Simulation summary

We ran r²SCAN on a Zn atom (bonded to 4 O; 1.95 Å from the defect) at an O vacancy (charge +2; the missing O was bonded to 2 In, 1 Ga and 1 Zn; nearest metals Zn at 1.9 Å, Ga at 2.0 Å, In at 2.3 Å, In at 3.1 Å and In at 3.6 Å) in a-InGaZnO4 at a low density of 5.24 g/cm³ (remark: such values missed their lab check; a learned potential made the glass; includes a lasting rearrangement of the glass) and found that its nuclear quadrupole coupling constant C_Q of ⁶⁷Zn is 28.1 MHz and its quadrupole asymmetry parameter η is 0.63.